Relaxed structures from a DFT study of the etch step (*Ge)SiI3 + H(g) → *Ge• + SiHI3(g) (H• breaking the last Si-Ge back bond, from the Si side) on Ge(111), with one H on each top Ge atom

They can include metastable forms, forms that only their symmetry keeps from distorting, and reference structures, such as a clean host or a free molecule. Many lattices were held, and may come from another functional. Learned potentials proposed many of the starting structures, and made any amorphous part.

A slab (54 Ge, 18 H, 3 I and 1 Si atoms, net moment 1 μB), relaxed in r2SCAN+rVV10 with the first 27 atoms held:
76
Lattice="11.9997 0 0 -5.9999 10.3921 0 0 0 27.5" pbc="T T F"
H 0 0 6
H 4 0 6
H 8 0 6
H -2 3.464 6
H 2 3.464 6
H 6 3.464 6
H -4 6.928 6
H 0 6.928 6
H 4 6.928 6
Ge 0 0 7.541
Ge 4 0 7.541
Ge 8 0 7.541
Ge -2 3.464 7.541
Ge 2 3.464 7.541
Ge 6 3.464 7.541
Ge -4 6.928 7.541
Ge 0 6.928 7.541
Ge 4 6.928 7.541
Ge 0 2.309 8.358
Ge 4 2.309 8.358
Ge 8 2.309 8.358
Ge -2 5.773 8.358
Ge 2 5.773 8.358
Ge 6 5.773 8.358
Ge -4 9.237 8.358
Ge 0 9.237 8.358
Ge 4 9.237 8.358
Ge -0.009 2.31 10.795
Ge 4 2.316 10.787
Ge 8.008 2.31 10.795
Ge -2.001 5.761 10.795
Ge 1.999 5.768 10.808
Ge 6.001 5.768 10.809
Ge -4.009 9.229 10.787
Ge 0.008 9.23 10.787
Ge 4.001 9.233 10.809
Ge 2.002 1.15 11.568
Ge 10.001 1.149 11.635
Ge 6 1.151 11.571
Ge 0 4.614 11.634
Ge 4.001 4.621 11.644
Ge 8.002 4.613 11.638
Ge -1.999 8.08 11.57
Ge 2.007 8.074 11.642
Ge 5.996 8.074 11.645
Ge 2.013 1.145 13.986
Ge 5.993 1.144 13.989
Ge -1.997 8.091 13.988
Ge 10.002 1.15 14.085
Ge 0.004 4.614 14.083
Ge 4.005 4.604 14.107
Ge 8.005 4.615 14.089
Ge 1.993 8.082 14.105
Ge 6.013 8.086 14.108
Ge 0.034 0.022 14.836
Ge 7.974 0.018 14.833
Ge 1.998 3.421 14.834
Ge 6.013 3.42 14.835
Ge -3.958 6.938 14.838
Ge -0.033 6.935 14.834
Ge -1.997 10.388 14.793
Ge -1.994 3.459 14.87
Ge 4.004 6.924 14.912
H -1.996 10.387 16.342
H 0.143 0.089 16.374
H 7.874 0.084 16.372
H 1.993 3.294 16.372
H 6.021 3.294 16.374
H -1.989 3.457 16.421
H -3.845 6.995 16.376
H -0.14 6.989 16.373
Si 4.009 6.926 17.325
I 2.046 5.785 18.276
I 5.982 5.792 18.266
I 4.013 9.2 18.267
H 4.121 6.892 20.484

A slab (54 Ge, 18 H, 3 I and 1 Si atoms, net moment 1 μB), relaxed in r2SCAN+rVV10 with the first 27 atoms held:
76
Lattice="11.9997 0 0 -5.9999 10.3921 0 0 0 27.5" pbc="T T F"
H 0 0 6
H 4 0 6
H 8 0 6
H -2 3.464 6
H 2 3.464 6
H 6 3.464 6
H -4 6.928 6
H 0 6.928 6
H 4 6.928 6
Ge 0 0 7.541
Ge 4 0 7.541
Ge 8 0 7.541
Ge -2 3.464 7.541
Ge 2 3.464 7.541
Ge 6 3.464 7.541
Ge -4 6.928 7.541
Ge 0 6.928 7.541
Ge 4 6.928 7.541
Ge 0 2.309 8.358
Ge 4 2.309 8.358
Ge 8 2.309 8.358
Ge -2 5.773 8.358
Ge 2 5.773 8.358
Ge 6 5.773 8.358
Ge -4 9.237 8.358
Ge 0 9.237 8.358
Ge 4 9.237 8.358
Ge -0.005 2.309 10.794
Ge 4.001 2.313 10.788
Ge 8.002 2.303 10.795
Ge -2 5.761 10.794
Ge 2.001 5.769 10.808
Ge 5.998 5.766 10.808
Ge -4.013 9.226 10.787
Ge 0.007 9.225 10.787
Ge 3.999 9.23 10.808
Ge 2.004 1.146 11.571
Ge 5.996 1.143 11.576
Ge 10.002 1.149 11.628
Ge 0.002 4.614 11.631
Ge 4 4.618 11.647
Ge 8 4.611 11.628
Ge -2.001 8.079 11.57
Ge 2.007 8.073 11.647
Ge 5.993 8.07 11.649
Ge 2.006 1.139 13.991
Ge 5.985 1.14 13.995
Ge -2.006 8.088 13.988
Ge 9.998 1.141 14.076
Ge -0.005 4.61 14.08
Ge 3.993 4.599 14.112
Ge 7.994 4.611 14.077
Ge 1.983 8.079 14.111
Ge 6.005 8.078 14.113
Ge 0.027 0.015 14.839
Ge 7.97 0.017 14.835
Ge 1.987 3.415 14.838
Ge 6.004 3.419 14.835
Ge -3.964 6.93 14.837
Ge -0.044 6.93 14.834
Ge -2.004 10.382 14.802
Ge 9.994 3.451 14.854
Ge 3.994 6.919 14.919
H 0.129 0.084 16.378
H 7.876 0.085 16.374
H 1.98 3.294 16.377
H 6.019 3.295 16.374
H 9.997 3.45 16.405
H -3.847 6.983 16.375
H -0.15 6.981 16.373
H -2.002 10.381 16.351
Si 4 6.917 17.335
I 2.037 5.769 18.28
I 5.98 5.784 18.261
I 3.995 9.188 18.284
H 4.007 6.886 20.526

A slab (54 Ge, 18 H, 3 I and 1 Si atoms, net moment 1 μB), relaxed in r2SCAN+rVV10 with the first 27 atoms held:
76
Lattice="11.9997 0 0 -5.9999 10.3921 0 0 0 27.5" pbc="T T F"
H 0 0 6
H 4 0 6
H 8 0 6
H -2 3.464 6
H 2 3.464 6
H 6 3.464 6
H -4 6.928 6
H 0 6.928 6
H 4 6.928 6
Ge 0 0 7.541
Ge 4 0 7.541
Ge 8 0 7.541
Ge -2 3.464 7.541
Ge 2 3.464 7.541
Ge 6 3.464 7.541
Ge -4 6.928 7.541
Ge 0 6.928 7.541
Ge 4 6.928 7.541
Ge 0 2.309 8.358
Ge 4 2.309 8.358
Ge 8 2.309 8.358
Ge -2 5.773 8.358
Ge 2 5.773 8.358
Ge 6 5.773 8.358
Ge -4 9.237 8.358
Ge 0 9.237 8.358
Ge 4 9.237 8.358
Ge -0.003 2.317 10.793
Ge 3.999 2.317 10.79
Ge 8.003 2.313 10.794
Ge -2 5.777 10.795
Ge 2.005 5.776 10.804
Ge 6 5.776 10.804
Ge -4.004 9.24 10.79
Ge 0.003 9.24 10.79
Ge 4.002 9.236 10.803
Ge 2.001 1.159 11.591
Ge 5.998 1.158 11.591
Ge 10.003 1.155 11.617
Ge 0.001 4.624 11.622
Ge 4.004 4.623 11.633
Ge 8.003 4.62 11.619
Ge -2 8.091 11.594
Ge 2.005 8.083 11.63
Ge 6 8.082 11.631
Ge 2.006 1.158 14.024
Ge 6 1.155 14.023
Ge -1.996 8.091 14.028
Ge 10.006 1.156 14.062
Ge 0.005 4.623 14.068
Ge 4.005 4.634 14.096
Ge 8.001 4.62 14.063
Ge 2.016 8.079 14.092
Ge 5.994 8.079 14.093
Ge 0.02 0.009 14.833
Ge 4.004 0.004 14.816
Ge 7.993 0.011 14.829
Ge 6.006 3.448 14.835
Ge -1.996 3.466 14.847
Ge 2.006 3.452 14.836
Ge -3.981 6.935 14.833
Ge -0.007 6.939 14.836
Ge 4.006 6.931 14.927
H 4.007 0.004 16.366
H 0.065 0.053 16.381
H 7.95 0.055 16.376
H 1.995 3.391 16.383
H 6.027 3.386 16.383
H -1.995 3.46 16.4
H -3.918 6.949 16.381
H -0.058 6.955 16.384
I 5.992 5.767 18.603
I 3.993 9.227 18.59
I 2.002 5.765 18.652
Si 4.006 6.93 19.39
H 4.027 6.949 20.864

A slab (54 Ge, 18 H, 3 I and 1 Si atoms, net moment 1 μB), relaxed in r2SCAN+rVV10 with the first 27 atoms held:
76
Lattice="11.9997 0 0 -5.9999 10.3921 0 0 0 27.5" pbc="T T F"
H 0 0 6
H 4 0 6
H 8 0 6
H -2 3.464 6
H 2 3.464 6
H 6 3.464 6
H -4 6.928 6
H 0 6.928 6
H 4 6.928 6
Ge 0 0 7.541
Ge 4 0 7.541
Ge 8 0 7.541
Ge -2 3.464 7.541
Ge 2 3.464 7.541
Ge 6 3.464 7.541
Ge -4 6.928 7.541
Ge 0 6.928 7.541
Ge 4 6.928 7.541
Ge 0 2.309 8.358
Ge 4 2.309 8.358
Ge 8 2.309 8.358
Ge -2 5.773 8.358
Ge 2 5.773 8.358
Ge 6 5.773 8.358
Ge -4 9.237 8.358
Ge 0 9.237 8.358
Ge 4 9.237 8.358
Ge -0.003 2.311 10.794
Ge 4.001 2.319 10.788
Ge 8.007 2.31 10.793
Ge -1.996 5.766 10.794
Ge 2.002 5.773 10.808
Ge 6.001 5.773 10.808
Ge -4.008 9.231 10.788
Ge 0.01 9.231 10.788
Ge 4.001 9.236 10.808
Ge 2.005 1.151 11.573
Ge 6 1.152 11.572
Ge 10.004 1.153 11.63
Ge 0.004 4.616 11.631
Ge 4.003 4.625 11.647
Ge 8.004 4.616 11.624
Ge -1.998 8.083 11.573
Ge 2.009 8.078 11.647
Ge 5.996 8.078 11.647
Ge 2.012 1.145 13.991
Ge 5.992 1.147 13.991
Ge -1.997 8.092 13.992
Ge 10.004 1.151 14.079
Ge 0.006 4.617 14.079
Ge 4.003 4.605 14.111
Ge 8.004 4.616 14.071
Ge 1.993 8.087 14.11
Ge 6.013 8.085 14.111
Ge 0.033 0.022 14.838
Ge 7.975 0.025 14.834
Ge 1.997 3.422 14.836
Ge 6.015 3.425 14.832
Ge -3.958 6.934 14.833
Ge -0.032 6.937 14.836
Ge -1.996 10.389 14.798
Ge -1.996 3.462 14.856
Ge 4.003 6.925 14.916
H -1.993 10.388 16.347
H 0.133 0.089 16.377
H 7.88 0.092 16.373
H 1.989 3.298 16.374
H 6.032 3.303 16.371
H -1.997 3.462 16.407
H -3.843 6.98 16.372
H -0.135 6.986 16.375
Si 4.007 6.92 17.333
I 2.049 5.767 18.277
I 5.99 5.785 18.257
I 4.004 9.191 18.279
H 4.27 6.767 20.504

A slab (54 Ge, 18 H, 3 I and 1 Si atoms, net moment 1 μB), relaxed in r2SCAN+rVV10 with the first 27 atoms held:
76
Lattice="11.9997 0 0 -5.9999 10.3921 0 0 0 27.5" pbc="T T F"
H 0 0 6
H 4 0 6
H 8 0 6
H -2 3.464 6
H 2 3.464 6
H 6 3.464 6
H -4 6.928 6
H 0 6.928 6
H 4 6.928 6
Ge 0 0 7.541
Ge 4 0 7.541
Ge 8 0 7.541
Ge -2 3.464 7.541
Ge 2 3.464 7.541
Ge 6 3.464 7.541
Ge -4 6.928 7.541
Ge 0 6.928 7.541
Ge 4 6.928 7.541
Ge 0 2.309 8.358
Ge 4 2.309 8.358
Ge 8 2.309 8.358
Ge -2 5.773 8.358
Ge 2 5.773 8.358
Ge 6 5.773 8.358
Ge -4 9.237 8.358
Ge 0 9.237 8.358
Ge 4 9.237 8.358
Ge -0.003 2.315 10.794
Ge 4.006 2.324 10.794
Ge 8.005 2.311 10.793
Ge -1.994 5.763 10.795
Ge 2.005 5.773 10.81
Ge 6.002 5.767 10.799
Ge -3.996 9.237 10.775
Ge 0.017 9.231 10.795
Ge 3.998 9.24 10.799
Ge 2.002 1.153 11.582
Ge 5.997 1.153 11.6
Ge 9.998 1.158 11.635
Ge 8 4.618 11.635
Ge -2 8.085 11.582
Ge 5.999 8.084 11.603
Ge 0.003 4.62 11.651
Ge 3.999 4.632 11.671
Ge 2.011 8.076 11.671
Ge 2.009 1.151 13.997
Ge 6.002 1.153 14.029
Ge -1.993 8.088 13.997
Ge 6.007 8.085 14.036
Ge 10.004 1.152 14.078
Ge 0.009 4.619 14.1
Ge 3.997 4.635 14.143
Ge 8.002 4.62 14.078
Ge 2.02 8.068 14.143
Ge 0.023 0.004 14.824
Ge -3.984 6.948 14.822
Ge -2.004 10.389 14.804
Ge 7.986 0.012 14.859
Ge 1.997 3.425 14.86
Ge 6.003 3.447 14.86
Ge -2 3.464 14.866
Ge -0.031 6.944 14.859
Ge 4.037 6.947 14.986
H 0.081 0.044 16.366
H 7.94 0.068 16.401
H 1.971 3.264 16.391
H 6.032 3.374 16.401
H 9.997 3.459 16.414
H -3.921 6.979 16.364
H -0.175 6.997 16.391
H -2.015 10.381 16.351
H 5.877 8.033 16.845
Si 4.666 7.313 17.386
I 2.342 5.943 17.841
I 6.071 5.686 18.636
I 3.926 9.32 18.656

A slab (54 Ge, 18 H, 3 I and 1 Si atoms, net moment 1 μB), relaxed in r2SCAN+rVV10 with the first 27 atoms held:
76
Lattice="11.9997 0 0 -5.9999 10.3921 0 0 0 27.5" pbc="T T F"
H 0 0 6
H 4 0 6
H 8 0 6
H -2 3.464 6
H 2 3.464 6
H 6 3.464 6
H -4 6.928 6
H 0 6.928 6
H 4 6.928 6
Ge 0 0 7.541
Ge 4 0 7.541
Ge 8 0 7.541
Ge -2 3.464 7.541
Ge 2 3.464 7.541
Ge 6 3.464 7.541
Ge -4 6.928 7.541
Ge 0 6.928 7.541
Ge 4 6.928 7.541
Ge 0 2.309 8.358
Ge 4 2.309 8.358
Ge 8 2.309 8.358
Ge -2 5.773 8.358
Ge 2 5.773 8.358
Ge 6 5.773 8.358
Ge -4 9.237 8.358
Ge 0 9.237 8.358
Ge 4 9.237 8.358
Ge -0.003 2.311 10.796
Ge 3.999 2.309 10.793
Ge 8.001 2.311 10.797
Ge -2 5.773 10.796
Ge 2 5.776 10.8
Ge 6 5.771 10.798
Ge -3.995 9.242 10.79
Ge -0.003 9.243 10.793
Ge 3.997 9.241 10.798
Ge 2.001 1.156 11.608
Ge 6 1.158 11.615
Ge 10 1.156 11.625
Ge 0.001 4.619 11.619
Ge 4 4.619 11.615
Ge 8.002 4.618 11.622
Ge -1.998 8.083 11.609
Ge 1.998 8.085 11.615
Ge 6.003 8.084 11.597
Ge 2.002 1.154 14.049
Ge 6.001 8.082 14.045
Ge 5.999 1.16 14.06
Ge 10.001 1.154 14.07
Ge 0 4.618 14.063
Ge 3.997 4.624 14.069
Ge 7.999 4.618 14.066
Ge -1.995 8.085 14.05
Ge 2.002 8.083 14.069
Ge 4.001 0 14.841
Ge 2 3.459 14.846
Ge -3.994 6.932 14.835
Ge 0.001 6.927 14.849
Ge 4.005 6.933 14.842
Ge -5.991 10.387 14.838
Ge 7.998 0.001 14.852
Ge -1.999 3.464 14.854
Ge 5.998 3.468 14.854
H 7.994 0.003 16.402
H 1.998 3.434 16.396
H -1.994 3.469 16.404
H 6.001 3.464 16.405
H -3.978 6.94 16.386
H -0.007 6.929 16.4
H -5.974 10.378 16.389
H -2.004 10.386 16.391
H 5.609 7.539 17.142
I 3.085 6.032 18.449
Si 5.172 7.3 18.532
I 4.797 9.464 19.579
I 6.912 6.033 19.667
